{"formula": "LuAl3C3", "sg": "No. 194", "xc": "r²SCAN + SOC", "remark": "The undoped crystal's own electrons and holes change the coefficient by 10 μV/K or more up to 10¹⁹ per cm³ at 600 K and up to 10²⁰ at 900 K, and the second set's often at heavier doping and lower temperature too. Those values, of which some even have their sign reversed, hang on the gap, and on giving electrons and holes the same relaxation time. r2SCAN usually makes a gap too narrow. HSE06 gives these bands a gap of 0.70 eV", "intrinsic Seebeck coefficient at 900 K with DOS scattering [uV/K]": 4}